Simulation summary

At the DFT-r2SCAN level, CrMn2Ru (space group P4/mmm) shows a permittivity at 633 nm (ε1) of 7.4 and a permittivity at 633 nm (ε2) of 18. According to r2SCAN+rVV10, C18H22N2O10 (space group P-1) has a nearest neighbours (H–O) of 0.98 Å, a nearest neighbours (H–N) of 1.01 Å, a nearest neighbours (C–H) of 1.08 Å, a nearest neighbours (C–O) of 1.23 Å and a nearest neighbours (C–C) of 1.33 Å. According to DFT-r2SCAN, La3PtCu3 (space group Imm2) has a formation energy of -0.4 eV per atom. At the DFT-r2SCAN level, strontium hafnate (space group P4mm) shows a gap slope with pressure of 12.6 meV/GPa, a calculated gap slope with log volume of -2.12 eV, a calculated least direct gap slope with log volume of -0.29 eV and a hydrostatic bulk modulus of 168 GPa. At the DFT-r2SCAN level, Hf2ZrB6 (space group P6/mmm) shows a mean Bader charge (Hf) of 1.70 e, a mean Bader charge (Zr) of 1.62 e and a mean Bader charge (B) of -0.83 e. At the r2SCAN+rVV10 level, CuAlCl5 (space group C2/c) shows an energy above hull of 89 meV/atom, a cohesive energy of 3.38 eV/atom and a density of 2.61 g/cm³. According to DFT-r2SCAN, Sc4NiRu2 (space group R-3m) has a field gradient Vzz (Ni) of 0.20 ×10²¹ V/m², a field gradient's asymmetry (Ni) of 0.00, a quadrupole coupling size (Ni) of 0.786 MHz, a highest NQR line (Ni) of 0.393 MHz, a field gradient Vzz (Ru) of -0.66 ×10²¹ V/m² and a field gradient's asymmetry (Ru) of 0.00. According to r2SCAN+U, SrZnMnF6 (space group P312) has an electron mass (in the ab plane) of 0.53 m_e and an electron mass (along c) of 0.57 m_e. According to r2SCAN+rVV10, K2Na2SeS (space group P4mm) has an electron density of states mass of 0.29 m_e, an effective density of conduction states at 300 K of 4e+18 per cm³, a distance to the next conduction band of 1.55 eV, a hole mass of 2.0 m_e, a hole density of states mass of 7.1 m_e and an effective density of valence states at 300 K of 4.8e+20 per cm³. At the DFT-r2SCAN level, Ag4CuSn3Se8 (space group C2/m) shows a mean Bader basin volume (Ag) of 19.4 Å³, a mean Bader basin volume (Cu) of 13.3 Å³, a mean Bader basin volume (Sn) of 19.3 Å³ and a mean Bader basin volume (Se) of 25.8 Å³. At the DFT-r2SCAN level, RhGeTe (space group P2_1/c) shows a bulk modulus of 117 GPa. At the r2SCAN+rVV10 level, BaNiIn (space group P2_1/m) shows a permittivity at 633 nm (ε1) of -0.01 and a permittivity at 633 nm (ε2) of 14.